## 4H-SiC, magnesium-for-silicon substitution, 4H polytype, charge -2, C3v symmetry, local vibrational mode: the 3rd highest of 4, mostly of atoms other than the defect's Mg, degenerate, in a phonon gap
r²SCAN results
remark: its lab check passed, but had no case like this
²⁴Mg → ²⁶Mg isotope shift of the harmonic frequency (defect Mg atom substituted): -2.2 cm-1

## diamond cubic Si, complex of a sulfur substitutional and the nitrogen interstitial, charge +1, Cs symmetry, local vibrational mode: the 3rd highest of 3, mostly of atoms other than the defect's N and S
r²SCAN results
harmonic ¹⁴N → ¹⁵N isotope shift for the defect N atom: -1.9 cm-1
harmonic frequency shift on substituting ³⁰Si for ²⁸Si at a neighboring site 1.76 Å from the defect N atom: -10.3 cm-1